Simulation summary

Crystal & Symmetry & Case & Method & Remark & Cell spin magnetic moment [μB] & Maximum site-projected spin moment [μB] \\
\hline
rutile GeO$_2$ & P4$_2$/mnm & neutral missing Ge atom, 24-atom cell & PBE & - & 3.94 & 0.507 \\
hexagonal ordered Sn$_{1.5}$Si$_{1.5}$N$_4$ & P$\bar{6}$ & neutral missing N atom (next to 2 Si), 28-atom cell & PBEsol & doubtful & 0.333 & 0.018 \\
GaAl3PAs3 & R3m & neutral Al-on-As antisite (next to 3 Al and 1 Ga), 32-atom cell & PBEsol+D3 & doubtful & 0.139 & 0.035 \\
ferroelectric LiNbO$_3$ & - & neutral missing Li atom, 40-atom cell & PBE & - & 1 & 0.110 \\
tetragonal MgLu$_2$S$_4$ (magnesium lutetium sulfide) & I4$_1$/amd & Ga substitutional on Mg, 1 in 4 & PBE & doubtful & 0.000 & 0.000 \\
hexagonal CdZn$_2$O$_3$ (cadmium zinc oxide) & P6$_3$mc & neutral missing Cd atom, 36-atom cell & PBEsol & doubtful: the moment doesn't fit the electron count, so bands are partly filled on this k-mesh & 0.943 & 0.169 \\
tetragonal MnIn$_2$O$_4$ (manganese indium oxide) & I4$_1$/amd & Br substitutional on O, 1 in 16 & PBE & doubtful & 0.037 & 4.042 \\
trigonal W$_2$Mo$_2$S$_5$Se$_3$ & P3m1 & neutral missing W atom (site 1 of 2), 36-atom cell & r2SCAN+D3(BJ) & doubtful: the moment doesn't fit the electron count, so bands are partly filled on this k-mesh & 0.901 & 0.082 \\
orthorhombic ordered Hf$_{0.75}$Zr$_{0.25}$O$_2$ & Pmm2 & Ta substitutional on Hf (site 2 of 2), 1 in 6 & r2SCAN & - & 1 & 0.718 \\
rhombohedral Mg$_2$TiGeO$_6$ & R3 & neutral Mg on the Ge site, 40-atom cell & LDA & - & 2 & 0.272 \\
hexagonal MoTe$_2$ & - & Fe substitutional on Mo, under +2% of biaxial strain in the (0001) plane, 1 in 8 & LDA & doubtful: the moment doesn't fit the electron count, so bands are partly filled on this k-mesh & 1.581 & 1.515 \\
β-Si3N4 & P63/m & neutral N vacancy (site 2 of 2), 28-atom cell & PW91 & doubtful & 0.288 & 0.042 \\